Computed values

The (10-14) surface of β-MoB2 (space group R-3m) was studied in r2SCAN+rVV10, where its surface formation energy equals 2.7 J/m².
HgI2-type ZnCl2 was studied in rev-vdW-DF2, where its calculated band gap Eg equals 3.6 eV.